Co4Fe5Ge3O16 in Cm
functional: r2SCAN+U
total magnetic moment per atom: 0.00 μB/atom

As8Cl2S9 in P1
functional: r2SCAN+rVV10
total magnetic moment per atom: 0.00 μB/atom

NbOsSb in F-43m
functional: DFT-PBE
total magnetic moment per atom: 0.00 μB/atom

CuCoMnF6 in P42nm
functional: r2SCAN+U
total magnetic moment per atom: 0.00 μB/atom

LaYSc2O6 in Pmc21
functional: DFT-PBE
total magnetic moment per atom: 0.00 μB/atom

Fe2K2MoO5 in C2
functional: r2SCAN+U
total magnetic moment per atom: 0.50 μB/atom

ITl in I4_1/a
functional: DFT-PBE
total magnetic moment per atom: 0.00 μB/atom

Na2TeI6 in P-31c
functional: r2SCAN+rVV10
total magnetic moment per atom: 0.00 μB/atom

Be2O8P2Sr in P-3
functional: DFT-r2SCAN
total magnetic moment per atom: 0.00 μB/atom

Ni3GaC in Pm-3m
functional: DFT-r2SCAN
total magnetic moment per atom: 0.00 μB/atom

Mn2NRh2 in I4/mmm
functional: DFT-PBE
total magnetic moment per atom: 0.00 μB/atom

BaCr2F12 in R-3
functional: r2SCAN+U
remark: the magnetic order is undecided
total magnetic moment per atom: 0.13 μB/atom

AuLi5O4 in C2/m
functional: DFT-r2SCAN
total magnetic moment per atom: 0.00 μB/atom

Ba2CrP2 in Ibam
functional: DFT-r2SCAN
total magnetic moment per atom: 0.00 μB/atom

H2O2SZr in P4mm
functional: r2SCAN+rVV10
total magnetic moment per atom: 0.00 μB/atom

Pb4S4SnTe in R3m
functional: r2SCAN+rVV10
total magnetic moment per atom: 0.00 μB/atom

α-Al2O3 in R-3c
functional: DFT-r2SCAN
total magnetic moment per atom: 0.00 μB/atom

CrFeSi2 in P2_1
functional: DFT-r2SCAN
remark: the magnetic order is undecided
total magnetic moment per atom: 0.00 μB/atom

Co8Fe4Ti3 in Pm-3m
functional: DFT-r2SCAN
total magnetic moment per atom: 1.34 μB/atom

Sr5As3H in P63/mcm
functional: r2SCAN+rVV10
total magnetic moment per atom: 0.00 μB/atom

KNbO6SrTc in F-43m
functional: r2SCAN+rVV10
total magnetic moment per atom: 0.00 μB/atom

GaLi2Pt in F-43m
functional: DFT-r2SCAN
total magnetic moment per atom: 0.00 μB/atom

B2C2Ce in P4/mbm
functional: DFT-PBE
total magnetic moment per atom: 0.14 μB/atom

ClFNa6O8S2 in Fm-3m
functional: DFT-HSE06
total magnetic moment per atom: 0.00 μB/atom

AgScSe2 in R3m
functional: r2SCAN+rVV10
total magnetic moment per atom: 0.00 μB/atom

GdAlF6 in R-3
functional: r2SCAN+rVV10
total magnetic moment per atom: 0.88 μB/atom

HfO6SrTaTl in F-43m
functional: DFT-r2SCAN
total magnetic moment per atom: 0.00 μB/atom

NaCuFeF6 in C2/c
functional: DFT-PBE
total magnetic moment per atom: 0.44 μB/atom

BaFe2Se4 in Cccm
functional: DFT-r2SCAN
total magnetic moment per atom: 0.00 μB/atom

I3KRu in P6_3/mmc
functional: r2SCAN+rVV10
total magnetic moment per atom: 0.00 μB/atom

tetragonal O3SnSr in I4/mcm
functional: DFT-HSE06
total magnetic moment per atom: 0.00 μB/atom

F6NiPdTl2 in Fm-3m
functional: r2SCAN+U
total magnetic moment per atom: 0.00 μB/atom